Simulation summary

1. BaCu<sub>2</sub>Si(11-20) surface (P6<sub>3</sub>/mmc), 10.3 Å thick layer: MACE-MPA-0 (machine-learned potential) E<sub>surf</sub> 0.80 J/m2
2. Zn<sub>3</sub>Al(1 1 0) surface (P4/mmm), 11.8 Å thick layer: r2SCAN+D3(BJ) density of electronic states g(E) within roughly 0.2 eV on either side of the Fermi level 0.314 states/eV per atom
3. KLaTi<sub>2</sub>O<sub>6</sub> (P4/mmm), N-on-O substitution (NO) (site 2 of 3), x_N = 16.7%: PBEsol total magnetic moment per cell 1 Bohr magnetons, maximum local spin moment 0.477 Bohr magnetons
4. Pd<sub>5</sub>Sn(1 0 0) surface (C2/m), 4.1 Å thick layer: r2SCAN+SOC calculated band gap E<sub>g</sub> 0.00 eV